Computed values

unmodified molybdenum (110), ordered monolayer of the alkyne C20H38 (R-C≡CH → RCC* + ½ H2, R = octadecyl), grafting density 4.77 molecules/nm², 1 per simulation cell by r2SCAN+rVV10 on rev-vdW-DF2 geometries (remark: not checked against measurements) -> ΔE_rxn per molecule (vs uncoated surface + gas, negative if favourable) -5.10 eV, Φ_bare 4.76 eV
unmodified copper (111), ordered monolayer of the thiol C12H10S (R-SH → RS* + ½ H2, R = biphenyl-4-yl), grafting density 5.21 molecules/nm², 2 per simulation cell by optB88-vdW on rev-vdW-DF2 geometries (remark: not checked against measurements; without the metal adatoms that real thiolates bind) -> ΔE_rxn per molecule (vs uncoated surface + gas, negative if favourable) -1.49 eV
bare W(110), ordered monolayer of the carboxylic acid C11H5F17O2 (R-COOH → RCOO* + ½ H2, R = 1H,1H,2H,2H-perfluorodecyl), 3.54 molecules per nm², 1 per cell by r2SCAN+rVV10 on rev-vdW-DF2 geometries (remark: not checked against measurements; a carboxylate has bent over, and binds through its carbon too) -> ΔE_rxn per molecule (vs uncoated surface + gas, negative if favourable) -3.05 eV
clean alpha-Al2O3 (0001), ordered monolayer of the thiol C8H18S (R-SH → RS* + H*, R = octyl, H* on a surface anion), grafting density 3.41 molecules/nm², 2 per simulation cell by optB88-vdW on rev-vdW-DF2 geometries (remark: not checked against measurements) -> ΔE_rxn per molecule (vs uncoated surface + gas, negative if favourable) -2.33 eV
(-111) face of bare monoclinic HfO2, ordered monolayer of the phosphonic acid C11H25O3P (R-PO(OH)2 → RPO3H* + H*, R = undecyl, H* on a surface anion), grafting density 2.29 molecules/nm², 1 per simulation cell by rev-vdW-DF2 (remark: not checked against measurements; protons moved, so the layer isn't quite the equation's product) -> ΔE_rxn per molecule (vs uncoated surface + gas, negative if favourable) -4.33 eV, area-normalised energy of reaction between the uncoated substrate and the vapour (negative when exothermic) -9.9 eV/nm²
bare Cu2O(111), ordered monolayer of the thiol C2H6S (R-SH → RS* + H*, R = ethyl, H* on a surface anion), 3.23 molecules per nm², 1 per cell by optB88-vdW on rev-vdW-DF2 geometries (remark: not checked against measurements; a non-stoichiometric surface may be more stable; includes a rearrangement of the surface) -> ΔE_rxn per molecule (vs uncoated surface + gas, negative if favourable) -1.91 eV
unmodified ruthenium (0001), ordered monolayer of the sulfonic acid C4H10O3S (R-SO3H → RSO3* + ½ H2, R = butyl), grafting density 4.54 molecules/nm², 2 per simulation cell by BEEF-vdW on rev-vdW-DF2 geometries (remark: not checked against measurements) -> ΔE_rxn per molecule (vs uncoated surface + gas, negative if favourable) -1.53 eV, Φ_bare 5.23 eV
bare anatase TiO2(101), ordered monolayer of the carboxylic acid C7H6O2 (R-COOH → RCOO* + H*, R = phenyl, H* on a surface anion), 3.45 molecules per nm², 2 per cell by BEEF-vdW on rev-vdW-DF2 geometries (remark: not checked against measurements) -> ΔE_rxn per molecule (vs uncoated surface + gas, negative if favourable) -1.12 eV